| Crystal | Symmetry | System | Method | Remark | Result |
|---|---|---|---|---|---|
| β-ZrF4(100) surface | - | reaction Zr(DME)* + 4 F* → Zr vacancy + ZrF4(DME)(g) (DME = 1,2-dimethoxyethane) at a top Zr atom (originally bonded to 6 F), 1.54 nm² cell | RPBE//r2SCAN+rVV10 | not checked against measurements | desorption energy of the etch product -0.05 eV |
| amorphous InGaZnO4 with 6.9 OH per nm² | - | band of the bend of OH bonded to In and Zn (the higher in wavenumber of 2 such; one mode per cell) at the reacting site after the step O-H* + O-SiH2(NHtBu)* → (O)2SiH2* + tBuNH2 (earlier: SiH2(NHtBu)2 binds at O-H and loses NHtBu as tBuNH2), 1.2 nm² cell | PBEsol | not checked against measurements; one small patch, and a learned potential made the glass; the product may have lower forms | infrared intensity (per cell, field normal to the surface) 0.4 km/mol |
| monoclinic HfO2 | P21/c | La on Hf's site next to Ta on Hf's site, charge -1, spin 1/2, about C1 symmetry, nucleus: O with 3 Hf at 2.07 to 2.34 Å, 1 Ta at 2.25 Å and 1 O at 2.38 Å, 2.25 Å from the atom with the most spin | r2SCAN on HSE06 geometries | in a test radical the isotropic part was over 25% off the all-electron value | isotropic ¹⁷O hyperfine coupling a -3.23 MHz; axial ¹⁷O hyperfine coupling b (A∥ = a + 2b) -3.36 MHz |
| hydroxylated monoclinic ZrO2(-111), with 4.5 bridging OH per nm² | - | C atom (bonded to 3 H and C) of intact adsorbed RuCpEt(CO)2, coverage 0.75 per nm² | PBEsol ΔSCF on r2SCAN+rVV10 geometries | its lab check passed, but had no case like this | core-level C 1s binding energy (from the vacuum level of the adsorbate-free surface, calibrated to one measured line) 289.82 eV |